Computed values

| compound | symmetry | case | theory | remark | result |
|---|---|---|---|---|---|
| Zr3Mn2Pd | P4/mmm | - | r2SCAN-L | - | E_f -0.27 eV/atom |
| Pd₅AgSe | P4/mmm | - | r2SCAN+rVV10 | doubtful | DOS within ~0.2 eV of E_F 0.475 states/eV per atom |
| Y₂PtCuAl₄ | Amm2 | on the lattice of Sc2PtCuAl4 | r2SCAN meta-GGA | - | EPC constant λ 0.202; mean free path l_e of conduction electrons at 300 K 13.73 nm |
| HfNbV₂C₄ | Pmm2 | - | DFT (PBEsol) | - | lowest optical phonon frequency at Γ (imaginary shown as negative) 128.4 cm-1 |
| Pt₂NiGa | P4/mmm | - | HSE12s | doubtful: the run may have ended in a false, metastable or unconverged electronic or spin state; without LO-TO splitting | highest optical phonon frequency at Γ 218 cm-1 |
| CsMgAuTe₂ | Cmme | - | DFT (PBEsol) | - | shear modulus (VRH average) 7.53 GPa; E_VRH 19.78 GPa; Hill-averaged Poisson ratio 0.313; v_L (polycrystal) 2.170 km/s; polycrystalline transverse sound velocity 1.131 km/s |
| TaPd₅ | Cmmm | - | HSE06 hybrid DFT | - | lowest optical phonon frequency at Γ (imaginary shown as negative) 90.11 cm-1 |
| HfTaWMo | Pm | on the lattice of TiTaWMo | r2SCAN meta-GGA | - | mean nearest-neighbour (NN) spacing 2.720 Å; average of the 14 shortest interatomic distances from the Hf site 2.959 Å |
| Ga₅AlP₄As₂ | P3m1 | - | GFN1-xTB (tight binding) | - | compression modulus 58 GPa |
| TiGaN₂ | P4/mmm | - | DFT (PBEsol) | - | polycrystalline transverse sound velocity 4.699 km/s; elastic Debye temperature θ_D 731.9 K |
| V₂Pd₅Pt | I4/mmm | - | HSE03 | not the ground state | computed E_gap 0.00 eV |
| In₂Ga₃Al₂P₇ | R3m | - | PET-MAD-S 1.6 (machine-learned potential) | without LO-TO splitting | highest optical phonon frequency at Γ 459 cm-1 |